DFT results

Si0.5Ge0.5(100)-(2×1), with one H on each dimer atom, then modified (added O: 6.5 per nm²), recoil ejection of SiH from the surface, kick along the outward normal to the group SiH as a whole, which has 3 Si-O bonds to the surface and whose Si lies 1.21 Å below the highest atom, 1.22 nm² cell at 0 K, one trajectory after a recoil of 19.42 eV, the departing fragment being the kicked atoms with any ligands that hung on them, less any that have broken away
functional: r2SCAN molecular dynamics
upward displacement of the departing fragment at t = 4.81 fs: 0.53 Å
upward displacement of the departing fragment at t = 9.77 fs: 1.02 Å
upward displacement of the departing fragment at t = 16.8 fs: 1.56 Å
upward displacement of the departing fragment at t = 25.07 fs: 2.01 Å
upward displacement of the departing fragment at t = 47.26 fs: 2.50 Å

rearranged form of bare monoclinic HfO2(001), then modified (O replaced by 2 F: 0.9 per nm²), recoil ejection of HfF from the surface, kick along the outward normal to the group HfF as a whole with ligands that it shared with its neighbours, which has 6 Hf-O and 1 F-Hf bonds to the surface and whose Hf lies 1.42 Å below the highest atom, 1.06 nm² cell at 0 K, one trajectory after a recoil of 23.85 eV, the departing fragment being the kicked atoms with any ligands that hung on them, less any that have broken away
functional: r2SCAN molecular dynamics
upward displacement of the departing fragment at t = 10.56 fs: 0.50 Å
upward displacement of the departing fragment at t = 22.54 fs: 1.02 Å
upward displacement of the departing fragment at t = 35.19 fs: 1.53 Å
upward displacement of the departing fragment at t = 48.82 fs: 2.03 Å
upward displacement of the departing fragment at t = 64.29 fs: 2.55 Å
upward displacement of the departing fragment at t = 80.13 fs: 3.01 Å